When SiGe (space group F-43m) doped with 8.7×10²⁰ cm⁻³ B occupying 3.7% of the Si sublattice (atomically ordered alloy, neutral dopants on a regular lattice, r2SCAN cell of the dopant-free crystal, SOC off) is calculated with LAK on r2SCAN geometries (remark: not checked against measurements), the E_VBM − EF (pristine host, rigid bands, equal hole concentration) is 0.321 eV and the Fermi-level DOS of the undoped crystal in the rigid-band approximation (RBA) at the same hole density p is 4.4e+21 per eV per cm³.
When diamond-structure Ge (Fd-3m) in which B replaces 1.85% of the atoms (N_B = 8.1×10²⁰ cm⁻³) (periodic neutral impurities, r2SCAN lattice of the undoped host, spin-orbit coupling neglected, conduction band minimum taken at the L point) is calculated with TASK on r2SCAN geometries (remark: not checked against measurements), the E_VBM − EF (pristine host, rigid bands, equal hole concentration) is 0.401 eV and the Fermi-level DOS of the undoped crystal in the rigid-band approximation (RBA) at the same hole density p is 3.4e+21 per eV per cm³.